Si dangling bond (Si₂Ge back-bonds) near the interface of SiO$_2$ with Si$_{0.5}$Ge$_{0.5}$(001) strained to the Si lattice, 0.8 Å into the Si0.5Ge0.5 from interface 2, total charge 0, reaction: Si• + NH3 → Si-NH2 + H
functional: HISS + transition-state theory with a kT/h prefactor
remark: one path at one site in one model; the bonds that change differ from those named; the released atom ends up bonded, not free; not checked against measurements
log₁₀ of the forward reaction rate (s⁻¹) including zero-point energy at 125 °C: -7.7
log₁₀ of the forward reaction rate (s⁻¹) including zero-point energy at 400 °C: 1.0
zero-point-corrected log10 of the reverse reaction rate in s⁻¹ at 125 °C: 0.2
zero-point-corrected log10 of the reverse reaction rate in s⁻¹ at 400 °C: 5.7

SiO2 on Si0.75Ge0.25(001) strained to Si, Si dangling bond (backed by two Si and one Ge, a model of the Pb1 centre) near the interface, 1.0 Å into the Si0.75Ge0.25 from interface 1, total charge -1, reaction: Si-H → H in one of that atom's back bonds
functional: HISS + transition-state theory with a kT/h prefactor
remark: one path at one site in one model; a carrier stays in the bands, so the reacting atoms have another charge; the same calculation in HSE06 missed its lab check
log₁₀ of the forward reaction rate (s⁻¹) including zero-point energy at 125 °C: -13.8
log₁₀ of the forward reaction rate (s⁻¹) including zero-point energy at 400 °C: -2.7